Computed values

half-Heusler ScPtSb in F-43m, (100) surface, ending in half a plane of Pt over ScSb | r2SCAN meta-GGA | surface energy σ: 1.4 J/m²
TbOsGa3 in Pm-3m, (111) surface, ending in 3 Ga over Ga and, on the other side, ending in 3 Tb over 3 Ga | r2SCAN meta-GGA | averaged surface energy E_surf: 1.55 J/m² | isotropic part of the mean tensile surface stress: 1.7 N/m
Y3O4Br in Cmcm, No. 63, vacant Br site | r2SCAN with HSE06 band edges | ZPL position for hole capture by a center of charge 0: 4.16 eV | lattice relaxation energy for hole capture by the 0 charge state: 0.73 eV | average vibrational quantum for hole capture by a center of charge 0: 48 meV | lower limit on the Huang–Rhys factor for hole capture by a center of charge 0: 15.4 | classical barrier height Eb for nonradiative h⁺ capture at q = 0: 4.02 eV | emission peak energy for radiative hole capture in charge state 0: 3.43 eV
ZnB2O4 in C2/c, No. 15, (010) surface plane, terminated by 2 O, with Zn and 2 B beneath | r2SCAN meta-GGA | surface energy σ: 1.0 J/m²
MgAl2TiO6 in R3, Be on Al's site, site 3a at 0 0 0.21 | HSE06 hybrid DFT | (0/-) defect level above the top of the valence band: 0.90 eV | (0/-) defect level below the bottom of the conduction band: 4.34 eV
Ba6Pd2Ge in Fmmm, No. 69 | r2SCAN+rVV10 | energy cost of exfoliation per unit area (ΔE_exf): 44.1 meV/Å^2 | exfoliation energy per atom: 231 meV/atom | monolayer density of states at the Fermi level: 0.59 per eV per atom | single-layer work function Φ: 2.82 eV | monolayer total magnetic moment: 2.69 μB per formula unit
CaGe4O9 in C2, No. 5, Ge-on-Ca antisite | HSE06 hybrid DFT | (2+/0) defect level above the top of the valence band: 1.87 eV | (2+/0) defect level below the bottom of the conduction band: 3.30 eV
luzonite (Cu3AsS4), Mo at the As position | r2SCAN with HSE06 band edges | (0/-) defect level above the top of the valence band: 0.03 eV | (0/-) defect level below the bottom of the conduction band: 0.70 eV
Sr3Pd2Sb4 in C2/m, No. 12, (100) surface plane, terminated by half a layer of Sr, with Sb beneath | r2SCAN+rVV10 | surface energy σ: 0.9 J/m²
Rb3PO4 in Pnma, No. 62, (010) surface plane, Rb-terminated, with O beneath, from the bulk band edges | r2SCAN meta-GGA | IP: 3.7 eV
Ag2ZnSnS4 in I-42m, No. 121, Zn-on-Ag antisite, at the allowed chemical potentials that minimize its formation energy | r2SCAN with HSE06 band edges (remark: further charges may be stable) | formation energy (EF = Eg/2): 0.38 eV
Sr2Zn4AlSi3 in P-4m2, No. 115, (100) surface plane, SrZn2AlSi-terminated, with SrZn2Si2 beneath | r2SCAN meta-GGA | work function Φ: 3.7 eV